Relaxed structures from a DFT study of interstitial H at the (110) twin boundary in monoclinic HfO2

They can include metastable forms and reference structures, such as a clean host or a free molecule. Learned potentials proposed many of the starting structures, and made any amorphous part.

A periodic cell (HHf108O216, charge -1), relaxed in r2SCAN:
325
Lattice="9.7484 7.2311 0 -6.1364 7.2311 0 0 0 32.7046" pbc="T T T"
Hf -3.824 6.623 0.106
Hf 1.471 6.624 0.106
Hf 6.765 6.623 0.106
O 1.29 1.098 0.36
O 0.448 8.329 0.361
O 5.743 8.329 0.361
O -5.323 6.274 1.746
O -0.028 6.274 1.746
O 5.267 6.274 1.746
Hf -0.332 0.797 1.8
O -2.679 6.322 1.79
O 2.616 6.323 1.79
O 7.911 6.322 1.789
Hf -1.174 8.029 1.801
Hf 4.121 8.029 1.8
O -0.073 2.914 1.876
O 2.523 3.141 1.875
O -0.915 10.144 1.878
O 4.38 10.145 1.877
O 1.681 10.373 1.877
O 6.976 10.373 1.877
Hf -1.279 4.592 1.983
Hf 4.017 4.591 1.982
Hf 3.175 11.822 1.984
O 1.25 1.056 3.25
O 0.408 8.287 3.251
O 5.703 8.288 3.251
Hf -3.877 6.553 3.47
Hf 1.418 6.553 3.469
Hf 6.713 6.553 3.468
Hf 1.443 3.061 3.605
O -2.194 7.892 3.639
O 3.1 7.894 3.639
O 8.396 7.893 3.637
Hf 0.603 10.292 3.609
Hf 5.897 10.292 3.609
O -2.403 4.76 3.805
O 0.217 4.761 3.768
O 2.892 4.76 3.803
O 5.513 4.76 3.769
O 2.05 11.991 3.805
O 4.67 11.991 3.771
O 0.044 2.609 5.284
O 2.689 2.658 5.255
O -0.797 9.84 5.288
O 4.498 9.84 5.288
O 1.846 9.89 5.261
O 7.142 9.889 5.258
Hf -1.155 4.373 5.502
Hf 4.141 4.373 5.5
O -3.728 6.885 5.46
O 1.567 6.885 5.46
O 6.862 6.885 5.458
Hf 3.298 11.604 5.504
Hf -2.051 8.168 5.676
Hf 3.242 8.169 5.676
Hf 8.538 8.169 5.674
O -1.087 6.393 5.906
O 4.208 6.392 5.904
O 3.365 13.623 5.907
O 0.562 4.627 6.744
O 5.857 4.627 6.745
O 5.014 11.858 6.747
Hf 1.489 2.84 7.022
Hf 0.646 10.071 7.035
Hf 5.941 10.072 7.032
Hf -4.703 6.634 7.234
Hf 0.592 6.633 7.233
Hf 5.888 6.633 7.229
O -2.077 4.068 7.3
O 3.223 4.064 7.299
O 2.377 11.296 7.303
O 0.218 1.167 7.42
O -0.625 8.397 7.427
O 4.671 8.395 7.424
O -3.265 8.351 7.467
O 2.029 8.351 7.467
O 7.323 8.35 7.465
O -0.778 6.142 8.914
O 4.518 6.139 8.915
O -3.426 6.195 8.878
O 1.872 6.193 8.876
O 7.163 6.192 8.873
O 3.674 13.371 8.912
O 1.512 3.268 9.025
O 0.663 10.494 9.042
O 5.961 10.496 9.039
Hf -1.998 7.912 9.134
Hf 3.299 7.913 9.131
Hf 8.595 7.91 9.124
Hf -2.058 4.483 9.318
Hf 3.245 4.481 9.317
Hf 2.399 11.711 9.32
O -1.14 2.683 9.604
O -1.987 9.912 9.625
O 3.311 9.912 9.615
O 0.582 0.937 10.354
O -0.263 8.167 10.368
O 5.032 8.166 10.361
Hf -4.639 6.376 10.669
Hf 0.656 6.373 10.663
Hf 5.948 6.371 10.658
Hf 0.597 2.94 10.804
Hf -0.247 10.165 10.839
Hf 5.049 10.168 10.835
O -2.904 7.582 10.938
O 2.383 7.592 10.931
O 7.677 7.59 10.921
O -3.27 4.655 11.101
O -0.618 4.708 11.057
O 2.031 4.65 11.092
O 4.675 4.707 11.07
O 1.183 11.885 11.099
O 3.835 11.943 11.06
O -0.769 2.454 12.519
O 1.87 2.49 12.479
O 1.018 9.725 12.51
O 3.678 9.7 12.542
O 6.317 9.729 12.503
O -1.622 9.696 12.567
Hf -1.989 4.219 12.73
Hf 3.305 4.231 12.746
O -4.607 6.776 12.699
O 0.692 6.758 12.691
O 5.982 6.765 12.683
Hf 2.465 11.458 12.736
Hf -2.874 7.985 12.948
Hf 2.41 8.007 12.934
Hf 7.704 7.991 12.926
O -1.924 6.216 13.206
O 3.352 6.232 13.209
O 2.518 13.459 13.197
O -0.329 4.417 14.126
O 4.936 4.457 14.14
O 4.11 11.685 14.128
Hf 0.647 2.645 14.172
Hf -0.201 9.917 14.284
Hf 5.103 9.923 14.278
O -2.989 3.99 14.488
O 2.278 3.97 14.508
Hf -0.243 6.461 14.513
Hf 5.045 6.499 14.51
O 1.447 11.232 14.488
Hf 4.195 13.717 14.528
O -0.61 1.03 14.662
O -4.078 8.206 14.725
O -1.434 8.234 14.7
O 1.207 8.189 14.716
O 6.507 8.194 14.699
O 3.848 8.27 14.671
O -1.69 6.059 16.11
O 3.579 6.169 16.095
O 2.714 13.368 16.117
O 0.954 6.118 16.256
O -4.373 6.175 16.27
O 6.192 6.186 16.273
Hf 7.693 7.804 16.348
O 5.337 10.139 16.331
O 0.001 10.172 16.326
O 0.864 2.767 16.356
Hf -2.821 7.734 16.362
Hf 2.414 7.84 16.352
Hf -2.749 4.27 16.47
Hf 2.577 4.449 16.45
Hf 1.692 11.551 16.465
H 1.703 2.305 16.556
O -1.706 2.566 16.726
O 3.442 2.567 16.716
O 2.714 9.817 16.71
O 1.378 4.485 18.129
O 4.036 4.612 18.088
O -1.212 7.958 18.099
Hf -0.966 10.087 18.142
O 3.199 11.828 18.12
O -0.358 0.737 18.242
O -1.268 4.588 18.163
O -3.799 7.727 18.191
O 1.483 7.725 18.185
O 6.797 7.738 18.205
O 4.088 7.969 18.177
Hf 4.353 10.088 18.157
O 0.545 11.783 18.16
O 5.841 11.773 18.158
Hf -0.164 2.843 18.273
Hf -5.289 6.277 18.283
Hf -0.001 6.271 18.271
Hf 5.313 6.291 18.296
O -1.71 2.579 19.641
O -2.54 9.814 19.583
O 2.761 9.802 19.588
Hf -2.723 4.342 19.845
Hf 2.587 4.321 19.825
Hf 1.756 11.537 19.823
Hf 2.557 7.804 19.946
O 0.911 2.97 20.022
Hf -2.756 7.819 19.965
Hf 7.85 7.785 19.977
O 0.063 10.191 19.974
O 5.361 10.213 19.999
O -4.192 6.124 20.13
O 1.101 6.105 20.103
O 3.789 6.116 20.101
O 6.399 6.131 20.134
O -1.51 6.155 20.097
O 2.943 13.337 20.126
O -0.486 1.035 21.638
O -3.971 8.214 21.606
O 1.322 8.205 21.588
O 6.617 8.218 21.612
O -1.334 8.273 21.624
O 3.964 8.264 21.622
O -2.854 4.007 21.825
O 2.454 3.99 21.81
Hf -0.125 6.505 21.839
O 1.611 11.212 21.806
Hf -5.424 6.498 21.854
Hf 5.171 6.504 21.853
Hf -0.066 9.931 22.026
Hf 5.229 9.929 22.04
Hf 0.778 2.699 22.064
O -0.187 4.483 22.239
O 5.111 4.481 22.238
O 4.266 11.712 22.25
O -1.822 6.249 23.088
O 3.47 6.245 23.091
O 2.623 13.473 23.095
Hf -2.749 8.035 23.383
Hf 2.538 8.033 23.373
Hf 7.835 8.034 23.384
Hf -1.85 4.245 23.589
Hf 3.446 4.241 23.584
O -4.478 6.804 23.646
O 0.816 6.801 23.639
O 6.111 6.801 23.648
Hf 2.601 11.467 23.582
O -0.633 2.481 23.777
O 2.013 2.519 23.821
O -1.473 9.711 23.771
O 1.166 9.748 23.807
O 3.821 9.703 23.772
O 6.465 9.752 23.818
O -3.114 4.681 25.23
O 2.183 4.678 25.23
O 1.339 11.906 25.227
O -0.469 4.736 25.259
O 4.828 4.732 25.258
O 3.986 11.963 25.259
O -2.755 7.615 25.385
O 2.539 7.616 25.379
O 7.834 7.615 25.387
Hf 0.752 2.967 25.492
Hf -0.088 10.194 25.481
Hf 5.206 10.195 25.485
Hf -4.486 6.394 25.667
Hf 0.812 6.396 25.662
Hf 6.105 6.393 25.668
O -0.105 8.192 25.949
O 0.737 0.962 25.953
O 5.19 8.191 25.952
O -0.968 2.711 26.72
O -1.809 9.941 26.716
O 3.484 9.94 26.716
Hf -1.89 4.503 27.025
Hf 3.407 4.501 27.024
Hf 2.563 11.731 27.022
Hf -1.832 7.939 27.182
Hf 3.462 7.938 27.179
Hf 8.759 7.938 27.183
O 1.691 3.269 27.274
O 0.848 10.499 27.27
O 6.143 10.5 27.271
O -3.262 6.222 27.441
O -0.618 6.171 27.403
O 2.034 6.222 27.438
O 4.678 6.169 27.404
O 7.329 6.221 27.441
O 3.836 13.4 27.403
O 0.391 1.171 28.892
O -3.085 8.375 28.854
O -0.451 8.402 28.89
O 2.21 8.374 28.852
O 4.844 8.402 28.891
O 7.504 8.375 28.853
O -1.918 4.125 29.044
O 3.378 4.124 29.044
O 2.537 11.354 29.042
Hf -4.533 6.649 29.087
Hf 0.762 6.649 29.086
Hf 6.057 6.649 29.087
Hf 1.658 2.876 29.284
Hf 0.817 10.107 29.28
Hf 6.11 10.107 29.282
O 0.704 4.642 29.513
O 5.999 4.642 29.514
O 5.157 11.873 29.513
O -0.859 6.431 30.507
O 4.437 6.431 30.509
O 3.594 13.662 30.507
Hf -1.872 8.188 30.634
Hf 3.422 8.188 30.632
Hf 8.717 8.188 30.634
O -3.511 6.874 30.828
O 1.784 6.874 30.827
O 7.079 6.874 30.828
Hf -0.936 4.385 30.88
Hf 4.36 4.384 30.88
Hf 3.518 11.615 30.879
O 0.232 2.615 31.018
O 2.864 2.685 31.034
O -0.609 9.846 31.018
O 4.686 9.845 31.017
O 2.022 9.916 31.032
O 7.317 9.917 31.033
O 0.622 4.764 32.39
O 5.917 4.763 32.391
O 5.075 11.995 32.39
Hf 1.704 3.085 32.697
O -2.01 4.613 32.665
O 3.285 4.613 32.665
O -2.156 7.985 32.685
O 3.138 7.986 32.685
O 8.433 7.985 32.685
Hf 0.864 10.316 32.696
Hf 6.158 10.316 32.697
O 2.444 11.842 32.665

A periodic cell (HHf108O216, charge -1), relaxed in r2SCAN:
325
Lattice="9.7484 7.2311 0 -6.1364 7.2311 0 0 0 32.7046" pbc="T T T"
O -1.836 4.438 0.023
O 3.459 4.438 0.023
O -2.283 8.077 0.044
O 3.012 8.078 0.043
O 8.306 8.078 0.044
O 2.618 11.667 0.023
Hf -3.92 6.663 0.105
Hf 1.374 6.664 0.105
Hf 6.669 6.664 0.105
O 1.166 1.115 0.381
O 0.325 8.346 0.382
O 5.619 8.346 0.382
O -0.118 6.217 1.74
O 5.177 6.217 1.74
O 4.335 13.447 1.741
O -2.778 6.278 1.762
O 2.517 6.279 1.762
O 7.812 6.278 1.761
Hf -0.433 0.75 1.855
O 2.305 3.209 1.907
Hf -1.274 7.982 1.856
Hf 4.02 7.982 1.856
O 1.462 10.44 1.909
O 6.757 10.441 1.908
O -0.316 2.821 2.128
Hf -1.389 4.553 2.079
Hf 3.907 4.552 2.079
O -1.158 10.052 2.131
O 4.137 10.052 2.13
Hf 3.065 11.783 2.08
O 1.181 1.01 3.248
O 0.339 8.242 3.25
O 5.635 8.241 3.249
Hf -3.987 6.484 3.479
Hf 1.309 6.484 3.48
Hf 6.603 6.483 3.478
Hf 1.27 3.02 3.643
Hf 0.43 10.251 3.647
Hf 5.724 10.251 3.646
O -2.276 7.763 3.689
O 3.018 7.765 3.69
O 8.313 7.764 3.688
O 0.054 4.756 3.832
O 5.35 4.755 3.833
O 4.508 11.986 3.834
O -2.574 4.735 3.872
O 2.721 4.735 3.871
O 1.88 11.965 3.872
O -0.109 2.547 5.319
O 2.543 2.595 5.284
O -0.95 9.779 5.324
O 1.7 9.826 5.29
O 4.345 9.777 5.324
O 6.995 9.826 5.288
Hf -1.319 4.315 5.546
Hf 3.977 4.315 5.546
O -3.919 6.861 5.475
O 1.376 6.86 5.476
O 6.671 6.86 5.474
Hf 3.134 11.545 5.548
Hf -2.214 8.11 5.711
Hf 3.079 8.111 5.712
Hf 8.374 8.111 5.71
O -1.285 6.321 5.995
O 4.011 6.321 5.994
O 3.167 13.551 5.994
O 0.41 4.568 6.77
O 5.706 4.568 6.772
O 4.862 11.799 6.772
Hf 1.327 2.771 7.044
Hf 0.484 10.003 7.059
Hf 5.777 10.002 7.057
O -2.24 3.993 7.339
O 3.06 3.991 7.34
Hf -4.871 6.571 7.252
Hf 0.425 6.571 7.254
Hf 5.721 6.571 7.251
O 2.216 11.219 7.344
O 0.048 1.109 7.459
O -3.439 8.29 7.5
O -0.794 8.342 7.466
O 1.856 8.288 7.502
O 4.501 8.338 7.466
O 7.149 8.287 7.499
O -3.602 6.126 8.903
O 1.694 6.124 8.905
O 6.986 6.122 8.903
O 3.501 13.304 8.945
O -0.953 6.079 8.95
O 4.345 6.073 8.954
O 1.336 3.199 9.053
Hf -2.171 7.848 9.145
Hf 3.122 7.846 9.147
Hf 8.415 7.841 9.141
O 0.487 10.424 9.072
O 5.782 10.425 9.068
Hf -2.237 4.418 9.342
Hf 3.066 4.417 9.347
Hf 2.219 11.644 9.348
O -1.32 2.616 9.627
O -2.161 9.85 9.65
O 3.133 9.846 9.645
O 0.374 0.865 10.411
O -0.469 8.097 10.432
O 4.825 8.094 10.428
Hf -4.832 6.304 10.682
Hf 0.466 6.304 10.686
Hf 5.756 6.298 10.683
Hf 0.408 2.877 10.813
O -3.126 7.555 10.927
O 2.169 7.554 10.933
O 7.454 7.557 10.925
Hf -0.434 10.104 10.861
Hf 4.861 10.103 10.855
O -3.453 4.595 11.122
O -0.802 4.635 11.087
O 1.848 4.592 11.121
O 4.485 4.639 11.117
O 1 11.825 11.125
O 3.651 11.871 11.096
O 1.669 2.462 12.502
O 0.82 9.689 12.548
O 6.116 9.687 12.541
O -0.956 2.422 12.556
O -1.807 9.679 12.608
O 3.49 9.672 12.59
Hf -2.189 4.162 12.748
O 0.538 6.635 12.721
O 5.823 6.63 12.723
O -4.761 6.653 12.717
Hf 3.103 4.167 12.774
Hf 2.265 11.396 12.757
Hf -3.036 7.918 12.914
Hf 2.241 7.933 12.917
Hf 7.52 7.919 12.91
O -2.077 6.163 13.156
O 3.2 6.163 13.186
O 2.374 13.41 13.155
Hf 0.464 2.603 14.196
O -0.591 4.334 14.299
Hf -0.355 9.866 14.346
Hf 4.939 9.865 14.336
O 3.846 11.593 14.332
O 4.641 4.346 14.392
O -3.215 3.983 14.505
Hf -0.457 6.42 14.542
O 1.212 11.244 14.5
Hf 3.981 13.662 14.534
O 2.033 3.933 14.555
Hf 4.828 6.442 14.555
O 1.035 8.148 14.626
O 6.322 8.143 14.626
O -4.237 8.165 14.618
O -0.778 0.98 14.666
O -1.602 8.18 14.666
O 3.672 8.198 14.664
O -2.078 6.045 16.01
O 3.226 6.1 16.036
O 2.361 13.323 16.013
Hf -3.068 7.749 16.286
Hf 2.169 7.794 16.287
Hf 7.448 7.768 16.295
O 0.938 2.449 16.45
Hf 2.718 4.184 16.444
O 0.518 6.392 16.37
O 5.807 6.395 16.384
O -4.818 6.5 16.386
O 0.161 9.942 16.405
O 5.445 9.94 16.401
H 0.746 1.497 16.464
Hf -2.673 4.111 16.462
Hf 1.781 11.383 16.456
O -2.451 9.686 16.726
O 2.839 9.7 16.724
O -1.621 2.447 16.768
O 1.461 4.442 18.02
O -3.834 4.552 18.092
O -1.203 4.607 18.114
O 4.123 4.603 18.077
O 0.635 11.768 18.109
O 3.269 11.839 18.084
Hf -0.854 10.06 18.218
Hf 4.425 10.068 18.214
Hf -0.084 2.854 18.335
O -3.555 7.56 18.254
O 1.719 7.574 18.25
O 7.019 7.577 18.268
Hf 0.087 6.269 18.424
O -0.107 0.786 18.543
Hf -5.206 6.262 18.454
Hf 5.392 6.265 18.452
O -0.955 7.997 18.495
O 4.343 8.004 18.516
O -1.669 2.576 19.635
O -2.496 9.802 19.577
O 2.797 9.795 19.579
Hf 2.675 4.327 19.833
Hf 1.843 11.557 19.838
Hf -2.642 4.359 19.852
Hf -2.569 7.798 20.016
Hf 2.733 7.788 20.005
Hf 8.014 7.776 20.033
O 0.124 10.292 20.048
O 5.407 10.313 20.049
O 0.956 3.09 20.078
O 3.943 6.041 20.183
O -4.022 6.08 20.237
O -1.357 6.065 20.193
O 1.272 6.051 20.194
O 6.573 6.075 20.239
O 3.101 13.281 20.192
O -3.843 8.223 21.645
O 1.451 8.202 21.63
O 6.741 8.222 21.648
O -0.351 1.041 21.681
O -1.19 8.271 21.673
O 4.101 8.267 21.671
O 2.637 3.938 21.821
O -2.678 3.957 21.836
O 1.79 11.167 21.827
Hf -5.28 6.501 21.92
Hf 0.019 6.494 21.901
Hf 5.311 6.497 21.916
Hf 0.919 2.7 22.107
Hf 0.075 9.932 22.078
Hf 5.365 9.935 22.08
O -0.005 4.496 22.364
O 5.291 4.494 22.362
O 4.443 11.729 22.363
O -1.708 6.246 23.119
O 3.579 6.24 23.119
O 2.734 13.474 23.122
Hf -2.62 8.042 23.421
Hf 2.666 8.04 23.416
Hf 7.961 8.045 23.425
Hf -1.725 4.247 23.62
Hf 3.573 4.242 23.618
Hf 2.728 11.472 23.617
O -4.357 6.828 23.702
O 0.935 6.825 23.696
O 6.229 6.826 23.702
O -0.505 2.475 23.824
O -1.343 9.702 23.821
O 3.948 9.701 23.816
O 2.146 2.523 23.869
O 1.3 9.749 23.858
O 6.595 9.754 23.862
O -2.993 4.686 25.265
O -0.35 4.737 25.306
O 2.303 4.684 25.265
O 4.946 4.734 25.305
O 1.459 11.914 25.263
O 4.104 11.966 25.305
O -2.631 7.617 25.426
O 2.664 7.616 25.422
O 7.957 7.618 25.428
Hf 0.87 2.969 25.517
Hf 0.03 10.196 25.509
Hf 5.323 10.197 25.509
Hf -4.367 6.4 25.71
Hf 0.929 6.4 25.704
Hf 6.222 6.398 25.71
O 0.854 0.964 25.995
O 0.014 8.194 25.994
O 5.307 8.194 25.994
O -0.834 2.718 26.783
O -1.675 9.948 26.78
O 3.617 9.947 26.778
Hf -1.771 4.506 27.055
Hf 3.525 4.505 27.054
Hf 2.682 11.736 27.053
Hf -1.715 7.94 27.22
Hf 3.579 7.94 27.218
Hf 8.875 7.94 27.221
O 1.827 3.249 27.289
O 0.984 10.48 27.286
O 6.279 10.48 27.286
O -0.508 6.174 27.445
O 4.787 6.173 27.444
O 3.945 13.404 27.445
O -3.153 6.22 27.478
O 2.142 6.221 27.475
O 7.437 6.22 27.477
O 0.498 1.141 28.937
O -2.97 8.354 28.898
O -0.343 8.372 28.937
O 2.324 8.354 28.896
O 4.951 8.372 28.936
O 7.619 8.354 28.898
O -1.845 4.169 29.079
O 3.451 4.17 29.08
Hf -4.421 6.641 29.12
Hf 0.874 6.641 29.118
Hf 6.168 6.641 29.12
O 2.61 11.399 29.078
Hf 1.747 2.877 29.282
Hf 0.905 10.109 29.28
Hf 6.199 10.108 29.28
O 0.77 4.631 29.509
O 6.065 4.631 29.509
O 5.223 11.862 29.509
O -0.7 6.449 30.667
O 4.595 6.449 30.668
Hf -1.792 8.171 30.692
Hf 3.502 8.172 30.691
Hf 8.797 8.172 30.692
O 3.753 13.68 30.667
Hf -0.837 4.372 30.91
Hf 4.459 4.372 30.911
O -3.379 6.813 30.856
O 1.915 6.814 30.855
O 7.21 6.813 30.855
Hf 3.617 11.602 30.91
O 0.317 2.608 31.02
O 2.954 2.666 30.992
O -0.524 9.839 31.019
O 4.771 9.838 31.019
O 2.113 9.897 30.991
O 7.407 9.897 30.991
O 0.769 4.727 32.378
O 6.064 4.727 32.379
O 5.223 11.958 32.378
Hf 1.811 3.041 32.649
Hf 0.971 10.272 32.649
Hf 6.265 10.272 32.649

A periodic cell (HHf108O216, charge -1), relaxed in r2SCAN:
325
Lattice="9.7484 7.2311 0 -6.1364 7.2311 0 0 0 32.7046" pbc="T T T"
Hf -3.964 8.2 0.042
Hf 1.331 8.2 0.042
Hf 6.626 8.2 0.04
O 1.178 2.712 0.259
O 0.336 9.943 0.258
O 5.631 9.943 0.258
O -0.236 4.547 1.494
O 5.059 4.547 1.493
Hf -1.367 6.253 1.479
Hf 3.929 6.253 1.478
O 4.218 11.778 1.493
Hf 3.087 13.484 1.479
O -2.923 4.863 1.623
O 2.372 4.863 1.622
O 1.53 12.094 1.623
Hf -0.416 2.457 1.686
O -2.764 7.982 1.743
O 2.531 7.982 1.743
O 7.826 7.982 1.742
Hf -1.258 9.688 1.687
Hf 4.038 9.688 1.686
O 0.734 0.696 1.777
O -0.107 7.928 1.777
O 5.188 7.928 1.776
O 1.197 2.795 3.143
O 0.355 10.027 3.142
O 5.65 10.027 3.143
Hf -3.905 8.336 3.414
Hf 1.39 8.336 3.411
Hf 6.685 8.336 3.41
O -1.408 2.486 3.504
O -1.933 6.197 3.525
O 3.363 6.196 3.524
O -2.249 9.716 3.506
O 3.045 9.718 3.505
O 2.522 13.427 3.525
Hf -3.553 4.749 3.563
Hf 1.742 4.749 3.561
Hf 0.902 11.98 3.562
O -4.612 6.428 3.844
O 0.683 6.429 3.842
O 5.978 6.428 3.842
O 0.251 4.293 5.205
O 5.547 4.293 5.205
O -2.409 4.358 5.218
O 2.885 4.357 5.217
O 4.706 11.524 5.207
O 2.044 11.59 5.219
Hf -0.907 6.06 5.332
Hf 4.389 6.059 5.33
Hf 3.546 13.291 5.335
O -3.473 8.528 5.386
O 1.824 8.529 5.383
O 7.119 8.528 5.382
O 0.039 0.89 5.635
Hf -1.014 2.628 5.563
O -0.801 8.124 5.63
O 4.494 8.123 5.631
Hf -1.857 9.86 5.565
Hf 3.439 9.861 5.564
O -4.585 6.317 6.721
O 0.711 6.318 6.717
O 6.006 6.317 6.717
Hf 1.679 4.56 6.948
Hf -3.615 4.56 6.951
Hf 0.839 11.792 6.952
Hf -4.5 8.325 7.132
Hf 0.794 8.328 7.123
Hf 6.09 8.326 7.123
O -1.912 5.84 7.16
O 3.387 5.837 7.159
O 2.545 13.067 7.165
O -2.209 2.816 7.348
O 0.425 2.836 7.306
O 2.245 10.049 7.35
O -0.419 10.069 7.307
O 4.877 10.067 7.308
O 3.086 2.816 7.352
O 0.251 0.627 8.804
O -3.236 7.906 8.775
O -0.59 7.86 8.794
O 2.063 7.909 8.765
O 4.707 7.856 8.799
O 7.356 7.904 8.764
O 1.746 4.936 8.946
Hf -0.952 2.394 9.024
O -3.551 4.931 8.952
Hf -1.798 9.623 9.027
Hf 3.501 9.624 9.027
O 0.902 12.166 8.953
Hf -1.854 6.187 9.188
Hf 3.446 6.182 9.187
Hf 2.605 13.417 9.195
O -0.91 4.404 9.449
O 4.383 4.399 9.461
O 3.544 11.631 9.459
O 0.771 2.647 10.255
O -0.073 9.874 10.255
O 5.223 9.871 10.258
Hf 0.852 8.086 10.543
Hf 6.148 8.079 10.544
Hf -4.45 8.089 10.575
Hf 6.094 4.647 10.739
Hf 0.792 4.652 10.733
Hf 5.245 11.877 10.739
O -2.721 9.306 10.813
O 2.577 9.315 10.812
O 7.874 9.305 10.806
O -0.424 6.423 10.923
O 4.874 6.411 10.932
O 4.032 13.645 10.936
O -3.072 6.362 10.979
O 2.225 6.372 10.97
O 7.524 6.366 10.981
O -3.243 4.197 12.382
O -0.588 4.176 12.391
O 2.063 4.218 12.374
O 4.708 4.161 12.423
O 1.218 11.432 12.383
O 3.866 11.404 12.431
O 0.87 8.495 12.548
O 6.166 8.48 12.55
O 1.704 1.264 12.578
Hf -1.802 5.921 12.628
Hf 3.489 5.925 12.629
Hf 2.668 13.186 12.656
Hf -1.857 2.491 12.82
Hf -2.697 9.711 12.825
Hf 2.597 9.73 12.828
O -1.774 7.922 13.104
O 3.518 7.933 13.093
O 8.825 7.942 13.113
O -0.1 6.176 13.906
O 5.173 6.163 13.927
O 4.346 13.414 13.957
Hf 0.835 4.396 14.178
Hf -0.009 11.611 14.172
Hf 5.289 11.636 14.193
Hf 5.231 8.179 14.349
O -2.716 5.58 14.404
O 2.526 5.661 14.398
Hf -0.053 8.183 14.352
O 1.668 12.88 14.395
Hf 0.783 1.016 14.456
O -0.476 2.76 14.494
O 2.251 2.698 14.558
O -1.264 9.937 14.556
O 1.388 9.891 14.592
O 4.032 9.946 14.555
O 6.676 9.865 14.6
O -3.974 7.625 15.934
O 9.086 7.72 16.041
O 1.204 7.776 16.031
O 6.458 7.761 16.036
O -1.395 7.771 16.071
O 3.856 7.778 16.071
Hf -1.832 2.242 16.228
O 0.914 4.711 16.204
O 6.216 4.658 16.199
Hf -2.681 9.463 16.237
O 5.42 11.872 16.216
H 0.83 2.133 16.322
Hf 2.642 9.484 16.254
Hf -2.645 5.992 16.399
Hf 2.619 5.996 16.399
Hf 7.901 5.984 16.399
O -1.638 4.205 16.641
O 3.596 4.238 16.619
O 2.794 11.492 16.6
Hf 0.867 0.8 17.721
Hf 0.036 7.947 17.834
Hf 5.314 7.954 17.848
O 6.818 9.378 17.942
O -1.108 9.648 17.881
O 4.142 9.649 17.932
O 2.485 2.044 18.003
Hf 5.196 4.503 18.043
O 1.56 9.362 17.971
Hf 4.359 11.787 18.045
Hf -0.111 4.501 18.083
O -3.897 6.232 18.052
O 1.413 6.214 18.087
O 6.69 6.203 18.073
O -1.241 6.273 18.114
O 4.045 6.269 18.112
O 3.2 13.54 18.105
O -0.411 2.366 18.253
O -1.744 4.247 19.525
O 3.57 4.18 19.487
O 2.729 11.438 19.48
Hf -2.783 5.943 19.749
Hf 7.843 5.908 19.746
Hf 2.562 5.893 19.753
Hf 7.647 9.45 19.822
O 0.889 4.543 19.889
O -4.578 7.935 19.922
O 0.696 7.965 19.891
O 6.006 7.952 19.871
Hf -3.018 9.433 19.923
Hf 2.289 9.458 19.878
O 0.035 11.76 19.873
O 5.312 11.805 19.878
O -1.912 7.776 20.2
O 3.368 7.776 20.179
O 8.633 7.736 20.272
O 1.133 9.852 21.546
O 3.764 9.923 21.543
O 6.438 9.858 21.519
O 1.966 2.633 21.568
O -0.682 2.688 21.555
O -1.535 9.919 21.566
Hf 0.474 0.907 21.669
O 7.503 5.643 21.735
O -3.101 5.684 21.741
O 2.205 5.67 21.738
Hf -0.362 8.151 21.679
Hf 4.941 8.161 21.653
Hf 0.566 4.349 21.931
Hf 5.862 4.351 21.919
Hf 5.03 11.577 21.917
O 4.842 6.106 22.034
O -0.45 6.107 22.061
O 4.002 13.325 22.074
O -2.001 7.902 23.076
O 3.299 7.903 23.059
O 8.586 7.893 23.089
Hf 3.168 2.427 23.296
Hf 2.332 9.657 23.283
Hf 7.624 9.654 23.259
O 1.46 1.162 23.525
Hf -2.081 5.892 23.468
Hf 3.219 5.9 23.468
O 0.619 8.396 23.52
O 5.91 8.398 23.504
Hf 2.376 13.119 23.468
O -0.872 4.137 23.672
O 4.422 4.146 23.674
O -3.527 4.159 23.711
O 1.765 4.166 23.72
O 0.921 11.386 23.717
O 3.584 11.358 23.678
O -3.359 6.308 25.125
O 1.938 6.314 25.123
O 7.229 6.307 25.124
O -0.707 6.359 25.169
O 4.589 6.362 25.163
O 3.746 13.584 25.171
O -3.035 9.277 25.308
O 2.264 9.271 25.3
O 7.554 9.279 25.292
Hf 0.498 4.592 25.37
Hf 5.795 4.592 25.368
Hf 4.954 11.819 25.366
Hf -4.745 8.034 25.529
Hf 0.554 8.036 25.531
Hf 5.852 8.04 25.52
O 0.457 2.586 25.832
O -0.384 9.817 25.831
O 4.912 9.815 25.83
O -1.229 4.344 26.622
O 4.068 4.345 26.622
O 3.226 11.572 26.623
Hf -2.155 6.133 26.889
Hf 3.142 6.134 26.888
Hf 2.299 13.362 26.887
Hf -1.264 2.338 27.07
Hf -2.101 9.571 27.082
Hf 3.193 9.569 27.078
O -3.877 4.9 27.166
O 1.418 4.903 27.166
O 0.577 12.13 27.168
O -0.051 0.571 27.295
O -3.535 7.848 27.335
O -0.89 7.803 27.297
O 1.76 7.85 27.334
O 4.406 7.802 27.295
O 7.054 7.85 27.328
O 2.761 2.776 28.741
O 1.92 10.006 28.741
O 7.215 10.005 28.738
O 0.113 2.819 28.789
O 4.567 10.05 28.789
O -0.728 10.05 28.791
O -2.193 5.729 28.909
O 3.102 5.73 28.908
O 2.261 12.961 28.909
Hf 1.325 1.054 28.973
Hf 0.485 8.285 28.974
Hf 5.78 8.285 28.97
Hf 1.379 4.494 29.171
Hf 0.539 11.725 29.172
Hf 5.833 11.725 29.171
O -4.847 6.278 29.451
O 0.448 6.278 29.452
O 5.743 6.278 29.451
O -0.362 0.814 30.287
O -1.203 8.045 30.288
O 4.093 8.045 30.286
Hf -1.322 2.589 30.526
Hf -2.163 9.821 30.53
Hf 3.133 9.82 30.529
Hf -1.27 6.03 30.697
Hf 4.025 6.031 30.696
O -3.845 8.546 30.749
O 6.745 8.546 30.748
Hf 3.184 13.261 30.697
O 1.451 8.546 30.75
O -2.717 4.313 30.945
O -0.07 4.266 30.916
O 2.578 4.313 30.945
O 5.225 4.267 30.916
O 1.737 11.544 30.946
O 4.384 11.497 30.916
O -5.192 6.444 32.418
O -2.525 6.433 32.38
O 0.103 6.444 32.419
O 2.77 6.433 32.379
O 5.398 6.444 32.418
O 8.064 6.433 32.379
O -1.433 2.286 32.559
Hf -3.977 4.722 32.595
Hf 1.318 4.722 32.595
O -2.275 9.517 32.561
O 3.02 9.517 32.56
Hf 0.476 11.953 32.595
